Simulation summary

Al2CuCo (P4/mmm), pressure: 2 GPa by r²SCAN → electronic density of states near the Fermi level (within about 0.2 eV) 0.272 states/eV per atom, ⟨v_F⟩ 7.710 10⁵ m/s, electron spin polarization in an energy window around E_F 1.73 %, max. atomic spin moment m_s 0.759 μ_B